low-density amorphous structure of InGaZnO4 at 5.24 grams per cubic centimetre, O atom (neighbours Ga at 1.88 Å (which has 4 O), In at 2.10 Å (6 O), Zn at 2.22 Å (5 O), In at 2.36 Å (5 O); 2.82 Å from the defect) at an O vacancy (charge +2; the missing O was bonded to 1 In, 1 Ga and 2 Zn; nearest metals In at 2.3 Å, Zn at 2.4 Å, Zn at 2.5 Å, Ga at 2.8 Å and Zn at 3.4 Å) / HSE06 on r²SCAN geometries (remark: such values missed their lab check; a learned potential made the glass) / ¹⁷O quadrupolar coupling constant C_Q 2.73 MHz / quadrupole asymmetry parameter η 0.75
amorphous indium gallium zinc oxide with an atomic ratio of In:Ga:Zn = 2:3:1, O atom (bonded to 3 Ga at 1.86 to 1.91 Å), pristine, quenched model 1 / HSE06 on r²SCAN geometries (remark: such values missed their lab check; a learned potential made the glass) / ¹⁷O quadrupolar coupling constant C_Q 5.30 MHz
amorphous indium gallium zinc oxide with an atomic ratio of In:Ga:Zn = 2:2:1, O atom (bonded to 1 In, 2 Ga and 1 Zn at 1.88 to 2.28 Å), pristine, quenched model 3 / r2SCAN meta-GGA (remark: such values missed their lab check; a learned potential made the glass) / ¹⁷O quadrupolar coupling constant C_Q 3.03 MHz / quadrupole asymmetry parameter η 0.75
amorphous indium gallium zinc oxide with an atomic ratio of In:Ga:Zn = 3:1:2, O atom (bonded to 1 In, 1 Ga and 1 Zn at 1.83 to 2.21 Å), pristine, quenched model 1 / r2SCAN meta-GGA (remark: such values missed their lab check; a learned potential made the glass) / ¹⁷O quadrupolar coupling constant C_Q 3.08 MHz / quadrupole asymmetry parameter η 0.52
amorphous indium gallium zinc oxide with an atomic ratio of In:Ga:Zn = 1:3:2, O atom (bonded to 1 In, 1 Ga and 1 Zn; to 1 Ga and 2 Zn without the defect; 2.87 Å from the defect) at an O vacancy (charge +2; the missing O was bonded to 2 In and 2 Zn; nearest metals In at 2.0 Å, In at 2.2 Å, Zn at 2.7 Å, Zn at 3.2 Å and Zn at 3.7 Å) / r2SCAN meta-GGA (remark: such values missed their lab check; a learned potential made the glass) / ¹⁷O quadrupolar coupling constant C_Q 4.98 MHz / quadrupole asymmetry parameter η 0.29
amorphous In-Ga-Zn oxide (In:Ga:Zn = 10:1:1), O atom (bonded to 3 In and 1 Ga; 3.80 Å from the defect) at an O vacancy holding two H (charge 0; as two H on metals; the missing O was bonded to 4 In; nearest metals In at 2.1 Å, In at 2.2 Å, In at 2.3 Å, In at 2.3 Å and In at 3.4 Å) / HSE06 on r²SCAN geometries (remark: such values missed their lab check; a learned potential made the glass) / ¹⁷O quadrupolar coupling constant C_Q -1.51 MHz
amorphous In-Ga-Zn oxide (In:Ga:Zn = 1:1:2), O atom (bonded to 2 In, 1 Ga and 1 Zn at 2.01 to 2.37 Å), defect-free, quenched sample 3 / HSE06 on r²SCAN geometries (remark: such values missed their lab check; a learned potential made the glass) / ¹⁷O quadrupolar coupling constant C_Q 4.02 MHz
amorphous indium gallium zinc oxide with an atomic ratio of In:Ga:Zn = 5:1:3, O atom (bonded to 2 In and 2 Zn; 3.82 Å from the defect) at an O vacancy (charge +2; the missing O was bonded to 1 Ga and 2 Zn; nearest metals Zn at 2.4 Å, Zn at 2.5 Å, Ga at 2.7 Å, In at 2.9 Å and Ga at 3.4 Å) / r2SCAN meta-GGA (remark: such values missed their lab check; a learned potential made the glass; the sign means little, as η is near 1) / ¹⁷O quadrupolar coupling constant C_Q -3.25 MHz / quadrupole asymmetry parameter η 0.95
amorphous indium gallium zinc oxide with an atomic ratio of In:Ga:Zn = 4:2:3, O atom (bonded to 1 In and 2 Ga at 1.82 to 2.39 Å), pristine, quenched model 4 / r²SCAN with semicore states (remark: such values missed their lab check; a learned potential made the glass) / ¹⁷O quadrupolar coupling constant C_Q -4.66 MHz
amorphous In-Zn oxide (In:Zn = 1:2), O atom (bonded to 3 Zn; 3.44 Å from the defect) at an O vacancy (charge +2; the missing O was bonded to 3 In and 1 Zn; nearest metals In at 2.3 Å, Zn at 2.5 Å, In at 2.7 Å, In at 3.2 Å and In at 3.3 Å) / HSE06 on r²SCAN geometries (remark: such values missed their lab check; a learned potential made the glass) / ¹⁷O quadrupolar coupling constant C_Q 4.88 MHz
amorphous In-Ga oxide (In:Ga = 1:1), O atom (bonded to 1 In and 2 Ga; 2.74 Å from the defect) (the higher in coupling of 2 such) at an O vacancy (charge 0; the missing O was bonded to 1 In and 2 Ga; nearest metals Ga at 1.5 Å, Ga at 1.6 Å, In at 2.3 Å, In at 3.5 Å and Ga at 3.6 Å) / HSE06 on r²SCAN geometries (remark: such values missed their lab check; a learned potential made the glass; includes a lasting rearrangement of the glass) / ¹⁷O quadrupolar coupling constant C_Q 6.05 MHz
amorphous indium gallium zinc oxide with an atomic ratio of In:Ga:Zn = 2:1:1, O atom (bonded to 3 In and 1 Ga at 1.94 to 2.33 Å), pristine, quenched model 2 / r2SCAN meta-GGA (remark: such values missed their lab check; a learned potential made the glass) / ¹⁷O quadrupolar coupling constant C_Q -1.39 MHz / quadrupole asymmetry parameter η 0.80
indium zinc oxide (amorphous, 1 In per 3 Zn), O atom (bonded to 1 In and 4 Zn at 2.00 to 2.34 Å), pristine, quenched model 2 / r²SCAN with semicore states (remark: such values missed their lab check; a learned potential made the glass) / ¹⁷O quadrupolar coupling constant C_Q 2.38 MHz
indium zinc oxide (amorphous, 2 In per 1 Zn), O atom (bonded to 2 In and 2 Zn at 1.97 to 2.19 Å), pristine, quenched model 2 / r2SCAN meta-GGA (remark: such values missed their lab check; a learned potential made the glass) / ¹⁷O quadrupolar coupling constant C_Q 3.33 MHz / quadrupole asymmetry parameter η 0.24
amorphous indium gallium zinc oxide with an atomic ratio of In:Ga:Zn = 2:1:3, O atom (bonded to 1 In, 1 Ga and 1 Zn; 3.57 Å from the defect) at an O vacancy (charge +2; the missing O was bonded to 2 In and 2 Zn; nearest metals Zn at 2.5 Å, Zn at 2.5 Å, In at 2.5 Å, In at 3.0 Å and Zn at 3.1 Å) / HSE06 on r²SCAN geometries (remark: such values missed their lab check; a learned potential made the glass) / ¹⁷O quadrupolar coupling constant C_Q 4.99 MHz
indium gallium oxide (amorphous, 1 In per 5 Ga), O atom (bonded to 1 In and 2 Ga; 2.71 Å from the defect) at interstitial H (charge +1; as a hydroxyl; nearest metals Ga at 2.3 Å, Ga at 2.4 Å, Ga at 2.5 Å, Ga at 2.8 Å and Ga at 3.4 Å) / r2SCAN meta-GGA (remark: such values missed their lab check; a learned potential made the glass; includes a lasting rearrangement of the glass) / ¹⁷O quadrupolar coupling constant C_Q 4.67 MHz / quadrupole asymmetry parameter η 0.34
amorphous In-Zn oxide (In:Zn = 1:1), O atom (bonded to 3 In and 1 Zn; to 2 In and 1 Zn without the defect; 2.98 Å from the defect) at interstitial H (charge +1; as a hydroxyl; nearest metals In at 2.6 Å, In at 2.6 Å, In at 2.7 Å, In at 2.8 Å and In at 2.8 Å) / HSE06 on r²SCAN geometries (remark: such values missed their lab check; a learned potential made the glass; includes a lasting rearrangement of the glass) / ¹⁷O quadrupolar coupling constant C_Q 2.00 MHz
amorphous In2O3, O atom (bonded to 4 In at 2.12 to 2.30 Å), defect-free, quenched sample 1 / r2SCAN meta-GGA (remark: such values missed their lab check; a learned potential made the glass) / ¹⁷O quadrupolar coupling constant C_Q 2.09 MHz / quadrupole asymmetry parameter η 0.41
indium gallium oxide (amorphous, 3 In per 1 Ga), O atom (bonded to 3 In and 1 Ga at 1.88 to 2.25 Å), pristine, quenched model 3 / LAK on r²SCAN geometries (remark: such values missed their lab check; a learned potential made the glass) / ¹⁷O quadrupolar coupling constant C_Q 1.30 MHz
amorphous indium gallium zinc oxide with an atomic ratio of In:Ga:Zn = 1:2:1, O atom (bonded to 1 In and 2 Ga; 3.47 Å from the defect) at an O vacancy (charge 0; the missing O was bonded to 1 In, 2 Ga and 1 Zn; nearest metals Ga at 1.6 Å, In at 1.7 Å, Ga at 2.1 Å, Zn at 2.5 Å and Zn at 3.6 Å) / LAK on r²SCAN geometries (remark: such values missed their lab check; a learned potential made the glass) / ¹⁷O quadrupolar coupling constant C_Q 6.12 MHz
amorphous In-Ga-Zn oxide (In:Ga:Zn = 3:1:1), O atom (bonded to 3 In and 1 Zn; 3.74 Å from the defect) at interstitial H (charge +1; as a hydroxyl; nearest metals In at 2.5 Å, Zn at 2.6 Å, In at 2.8 Å, In at 2.8 Å and Zn at 2.8 Å) / HSE06 on r²SCAN geometries (remark: such values missed their lab check; a learned potential made the glass; includes a lasting rearrangement of the glass) / ¹⁷O quadrupolar coupling constant C_Q -2.32 MHz
amorphous indium gallium zinc oxide with an atomic ratio of In:Ga:Zn = 3:2:1, O atom (bonded to 2 Ga and 1 Zn at 1.83 to 1.94 Å), pristine, quenched model 2 / r²SCAN with semicore states (remark: such values missed their lab check; a learned potential made the glass) / ¹⁷O quadrupolar coupling constant C_Q 4.65 MHz
indium gallium oxide (amorphous, 1 In per 2 Ga), O atom (bonded to 3 In and 1 Ga; to 2 In and 1 Ga without the defect; 3.57 Å from the defect) at an O vacancy (charge +2; the missing O was bonded to 1 In and 2 Ga; nearest metals Ga at 1.8 Å, Ga at 2.2 Å, In at 2.7 Å, Ga at 3.5 Å and Ga at 3.5 Å) / LAK on r²SCAN geometries (remark: such values missed their lab check; a learned potential made the glass; includes a lasting rearrangement of the glass; the sign means little, as η is near 1) / ¹⁷O quadrupolar coupling constant C_Q 2.44 MHz
amorphous In-Ga-Zn oxide (In:Ga:Zn = 2:1:2), O atom (bonded to 2 In and 2 Zn at 1.94 to 2.21 Å), defect-free, quenched sample 4 / r²SCAN with semicore states (remark: such values missed their lab check; a learned potential made the glass; the sign means little, as η is near 1) / ¹⁷O quadrupolar coupling constant C_Q 2.29 MHz